Simulation summary

Task: estimate the ωB97X-D3(BJ) result for the gas-phase oxidative addition of SiH$_{4}$ to NiCl$_{2}$ to form NiH(SiH$_{3}$)Cl$_{2}$ (remark: spin-contaminated; a species has a lower, rearranged form; a species is a high-lying singlet, not what would really form).
Answer: partial charge on the product's nickel atom (Hirshfeld scheme) 0.15 e